Calculated properties

crystal, system, theory, remark, surface segregation energy of a substitutional solute from bulk MoSi2 onto the MoSi2 fracture surface (< 0 when bound) [eV]
P substituting for Mo at the coincidence interface of tetragonal MoSi2(110) with N-terminated WC-type TaN(0001), "one solute atom per 0.71 nm², matched at 4:9 surface cells, rotated by 0.1°, TaN strained by 2.8% and 2.5%", r2SCAN, "not checked against measurements; an idealized interface, with no sites tried inside the TaN; the host has moments that may be an artifact; the fracture surfaces are metastable", -7.84